Simulation summary

* MnSrAsO6 (P312): r²SCAN+U computed band gap Eg of the nonmetallic spin channel 3.45 eV
* Cr2RbCs2Cl7 (I4/mmm): r²SCAN+U+rVV10 computed band gap Eg of the nonmetallic spin channel 5.56 eV
* Cu3Tl4F10 (I4/mmm): DFT (r2SCAN) computed band gap Eg of the nonmetallic spin channel 3.66 eV
* RbCu4Cl7 (Pmn21): r²SCAN+U+rVV10 computed band gap Eg of the nonmetallic spin channel 4.27 eV
* VCr3Na3Se8 (R-3m): DFT (r2SCAN) computed band gap Eg of the nonmetallic spin channel 1.25 eV
* MnLi2AsO6 (C2): r²SCAN+U computed band gap Eg of the nonmetallic spin channel 3.36 eV
* CsCl-type plutonium telluride: r²SCAN+rVV10 computed band gap Eg of the nonmetallic spin channel 1.25 eV
* U2CeK2S6 (C2/m): r²SCAN+rVV10 computed band gap Eg of the nonmetallic spin channel 3.36 eV
* La2CoRhO6 (C2/m): r²SCAN+U computed band gap Eg of the nonmetallic spin channel 2.08 eV
* Pu2NaCs3I9 (C2/m): r²SCAN+U computed band gap Eg of the nonmetallic spin channel 4.39 eV
* BiCu3Mn4O12 (Im-3): r²SCAN+U computed band gap Eg of the nonmetallic spin channel 2.01 eV
* K8O4Br (C2/m): r²SCAN+rVV10 computed band gap Eg of the nonmetallic spin channel 1.42 eV
* PaS3O12 (P6_3/m): DFT (r2SCAN) computed band gap Eg of the nonmetallic spin channel 2.68 eV
* MnCa3P3 (Imm2): DFT (r2SCAN) computed band gap Eg of the nonmetallic spin channel 1.44 eV
* Rb3LiCa2F9 (P-3m1): DFT (r2SCAN) computed band gap Eg of the nonmetallic spin channel 8.11 eV
* InMnLi2S4 (P2/m): DFT (r2SCAN) computed band gap Eg of the nonmetallic spin channel 1.69 eV
* NpNi2Rb2S4 (C2/m): DFT (r2SCAN) computed band gap Eg of the nonmetallic spin channel 2.06 eV
* Na4Np3TiS8 (R-3m): DFT (r2SCAN) computed band gap Eg of the nonmetallic spin channel 2.91 eV
* AlBeMnCr (F-43m): DFT (r2SCAN) computed band gap Eg of the nonmetallic spin channel 0.75 eV
* NpCrRb2S4 (P2/m): r²SCAN+rVV10 computed band gap Eg of the nonmetallic spin channel 2.63 eV
* Na3Mn2PuS6 (C2/m): DFT (r2SCAN) computed band gap Eg of the nonmetallic spin channel 2.67 eV
* Rb3Cu2NiBr8 (P21/m): r²SCAN+U+rVV10 computed band gap Eg of the nonmetallic spin channel 1.63 eV
* CrZnN2 (Pna2_1): DFT (r2SCAN) computed band gap Eg of the nonmetallic spin channel 2.62 eV
* Ti3Co4Ga (R-3m): DFT (r2SCAN) computed band gap Eg of the nonmetallic spin channel 0.70 eV